Calculated properties

* C14H12BNO8 (space group P-1): r2SCAN+rVV10 mean electron mass 7.10 electron masses
* magnesium selenate (MgSeO4) (space group Pnma, No. 62): DFT-r2SCAN mean electron mass 0.56 electron masses
* HfFeH3 (space group Cmcm, No. 63): DFT-r2SCAN mean electron mass 1.10 electron masses
* NaTi8O13 (space group P1): r2SCAN+U mean electron mass 7.30 electron masses
* CaSiSe3 (space group P2_1/c, No. 14): r2SCAN+rVV10 mean electron mass 1.00 electron masses
* Zr2I3Cl3 (space group P-62m, No. 189): r2SCAN+rVV10 mean electron mass 2.00 electron masses
* CuInHfTe3 (space group Cmcm, No. 63): r2SCAN+rVV10 mean electron mass 0.34 electron masses
* Ag2CdSiTeSe3 (space group Cm, No. 8): r2SCAN+rVV10 mean electron mass 0.13 electron masses
* HgVTeO6 (space group C2/c, No. 15): DFT-r2SCAN mean electron mass 3.10 electron masses
* K3USi2O8 (space group P-3m1, No. 164): r2SCAN+U mean electron mass 5.10 electron masses
* CsTl2F3 (space group Pmc21): r2SCAN+rVV10 mean electron mass 0.53 electron masses
* CsScCrCl6 (space group C2, No. 5): r2SCAN+U+rVV10 mean electron mass 23.00 electron masses
* C11H9ClN2 (space group P-1, No. 2): r2SCAN+rVV10 mean electron mass 3.60 electron masses
* Tl2BaPuCl8 (space group P2/m): r2SCAN+rVV10 mean electron mass 8.60 electron masses
* Cs2KPaS4 (space group P2/m, No. 10): r2SCAN+rVV10 mean electron mass 6.80 electron masses
* PbHgMnCl6 (space group P-31c): r2SCAN+U+rVV10 mean electron mass 1.70 electron masses